Calculated properties

Task: estimate the HSE06 hybrid DFT result for Be1 Ge1 P4 Sn1 Zn1 (Ama2, orthorhombic).
Answer: volume per atom 19.9 A^3/atom

Task: estimate the HSE06 hybrid DFT result for Al2 Fe1 Ir2 Mn1 Nb2 (P-4m2, tetragonal) (+0.75% equibiaxial strain in (001)).
Answer: density of states within about 0.2 eV of the Fermi energy 0.129 states/eV per atom, spin polarization near the Fermi level 81.66 % and largest local spin magnetic moment μ_spin 1.928 Bohr magnetons